(10$\bar{1}$1) rhombohedral GaAlO$_3$ surface (R$\bar{3}$), 8.1 Å thick film
functional: DFT (LDA)
remark: doubtful: it includes the strain energy of another functional's geometry
E$_{surf}$: 2.30 J m⁻²

(001) orthorhombic CdSbS$_2$Cl surface (Pnma), 6.4 Å thick film
functional: PET-OMat-S (machine-learned potential)
E$_{surf}$: 0.27 J m⁻²

(11$\bar{2}$0) rhombohedral Lu$_2$PBi surface (R$\bar{3}$m), 6.0 Å thick film
functional: DFT-PBE
remark: doubtful: it includes the strain energy of another functional's geometry
E$_{surf}$: 1.15 J m⁻²

(11$\bar{2}$0) rhombohedral InGaPAs surface (R3m), 8.3 Å thick film
functional: DFT (LDA)
E$_{surf}$: 0.76 J m⁻²

(010) orthorhombic TiMo$_2$ surface (Fmmm), 11.4 Å thick film
functional: DFT-PBE
E$_{surf}$: 2.38 J m⁻²

(11$\bar{2}$0) α-lithium gallate surface (R$\bar{3}$m), 4.3 Å thick film
functional: SevenNet-l3i5 (machine-learned potential)
E$_{surf}$: 1.47 J m⁻²

(110) orthorhombic AgBiO$_2$ surface (Pmc2$_1$), 7.0 Å thick film
functional: DFT-PBE
E$_{surf}$: 0.08 J m⁻²

(11$\bar{2}$0) α-NaFeO2-type potassium bismuth sulfide surface, 8.3 Å thick film
functional: MACE-MPA-0 (machine-learned potential)
E$_{surf}$: 0.27 J m⁻²

(001) alpha-Sr$_2$VO$_4$ surface, 18.8 Å thick film
functional: DFT-PBEsol
E$_{surf}$: 0.68 J m⁻²

(11$\bar{2}$0) rhombohedral CsRbH$_2$ surface (R$\bar{3}$m), 10.7 Å thick film
functional: PBE+D4
remark: doubtful: it includes the strain energy of another functional's geometry
E$_{surf}$: 0.31 J m⁻²

(11$\bar{2}$0) rhombohedral NaSbSeTe surface (R3m), 6.3 Å thick film
functional: MACE-MPA-0 (machine-learned potential)
E$_{surf}$: 0.38 J m⁻²

(001) monoclinic Cu$_3$Al$_2$ surface (C2/m), 5.2 Å thick film
functional: DFT-r2SCAN
remark: doubtful: it includes the strain energy of another functional's geometry
E$_{surf}$: 1.60 J m⁻²

(11$\bar{2}$0) rosiaite-type calcium metaantimonate surface, 10.5 Å thick film
functional: MACE-MPA-0 (machine-learned potential)
E$_{surf}$: 1.26 J m⁻²

(11$\bar{2}$0) rhombohedral SnCdTe$_2$ surface (R$\bar{3}$m), 8.6 Å thick film
functional: LDA (VWN)
remark: doubtful: it includes the strain energy of another functional's geometry
E$_{surf}$: 0.40 J m⁻²

(110) ZB gallium arsenide surface, 6.1 Å thick film
functional: DFT-PBE
E$_{surf}$: 0.61 J m⁻²
experiment: surface energy 0.86 J/m² (zinc-blende, (110) face)

(11$\bar{2}$0) CuPt-ordered InAlP$_2$ surface (R3m), 6.0 Å thick film
functional: PET-MAD-S 1.6+D3(BJ) (machine-learned potential)
E$_{surf}$: 1.01 J m⁻²

WMoSi4 (Pmmn), (010) surface, 3.9 Å film
functional: DFT-PBE
E$_{surf}$: 2.34 J m⁻²

(11$\bar{2}$0) rhombohedral SrPbF$_4$ surface (R$\bar{3}$m), 4.1 Å thick film
functional: DFT-PBE
remark: doubtful: it includes the strain energy of another functional's geometry
E$_{surf}$: 0.30 J m⁻²

(110) tetragonal GaAlN$_2$ surface (P4/mmm), 14.5 Å thick film
functional: PET-MAD-S 1.6 (machine-learned potential)
E$_{surf}$: 1.26 J m⁻²

(010) orthorhombic ZrPtSi surface (Pnma), 5.9 Å thick film
functional: DFT-PBE
E$_{surf}$: 2.22 J m⁻²

InGa2ScN4 (P3m1), (11-20) surface, 8.4 Å film
functional: r2SCAN+SOC
remark: doubtful: it includes the strain energy of another functional's geometry
E$_{surf}$: 1.45 J m⁻²

(001) orthorhombic Sc$_2$SnO$_5$ surface (Cmcm), 15.7 Å thick film
functional: rigid-ion Morse (force field)
E$_{surf}$: 1.38 J m⁻²

(110) zinc-blende cadmium telluride surface (F$\bar{4}$3m), 7.0 Å thick film
functional: LAK
remark: doubtful: it includes the strain energy of another functional's geometry
E$_{surf}$: 0.31 J m⁻²

(100) CaBe2Ge2-type LaIr$_2$Si$_2$ surface, 8.4 Å thick film
functional: DFT (LDA)
remark: doubtful: it includes the strain energy of another functional's geometry
E$_{surf}$: 1.81 J m⁻²

(11$\bar{2}$0) trigonal InAlPAs surface (P3m1), 6.2 Å thick film
functional: DFT-PBE
E$_{surf}$: 0.53 J m⁻²

Hg2SSe (P3m1), (11-20) surface, 8.5 Å film
functional: DFT-PBE
remark: doubtful: it includes the strain energy of another functional's geometry
E$_{surf}$: 0.16 J m⁻²

(110) zinc-blende gallium phosphide surface (F$\bar{4}$3m), 5.8 Å thick film
functional: WC
remark: doubtful: it includes the strain energy of another functional's geometry
E$_{surf}$: 0.96 J m⁻²
experiment: surface energy 1.9 J/m² (zinc-blende, (110) face)

(110) half-Heusler NiMnSb surface (F$\bar{4}$3m), 10.3 Å thick film
functional: DFT-PBEsol
E$_{surf}$: 1.44 J m⁻²

ZrRuP (Pnma), (010) surface, 5.8 Å film
functional: DFT-PBEsol
E$_{surf}$: 2.58 J m⁻²

InGaAlN3 (P21), (001) surface, 9.8 Å film
functional: DFT-PBEsol
E$_{surf}$: 2.02 J m⁻²

(001) monoclinic FeMoSi$_2$ surface (P2$_1$), 14.0 Å thick film
functional: PET-OMat-S (machine-learned potential)
E$_{surf}$: 2.37 J m⁻²

(11$\bar{2}$0) trigonal ScCuTe$_2$ surface (P3m1), 6.4 Å thick film
functional: DFT-r2SCAN
E$_{surf}$: 0.53 J m⁻²